{"compound": "amorphous phase of In-Ga-Zn-O with 1:3:2 cation stoichiometry", "system": "Ga atom (bonded to 4 O; 2.94 Å from the defect) at interstitial H (charge +1; as a hydroxyl; nearest metals Zn at 2.3 Å, In at 2.6 Å, Ga at 2.8 Å, Zn at 2.9 Å and Ga at 2.9 Å)", "method": "LAK on r²SCAN geometries", "remark": "such values missed their lab check; a learned potential made the glass; includes a lasting rearrangement of the glass; the sign means little, as η is near 1", "quadrupole coupling C_Q of ⁷¹Ga [MHz]": 11.1}
{"compound": "cubic diamond (C)", "system": "substitutional nitrogen impurity next to a substitutional aluminum impurity, ground-state configuration in each charge state", "method": "DD-r²SCAN", "relaxation volume (charge 0) [Å³]": 9.3, "slope of the formation energy with tensile biaxial strain in the (001) plane (charge 0) [meV/%]": -486, "slope of the formation energy with tensile strain under uniaxial stress along [110] (charge 0, minimum over orientations) [meV/%]": -251, "slope of the formation energy with tensile strain under uniaxial stress along [110] (charge 0, maximum over orientations) [meV/%]": -230}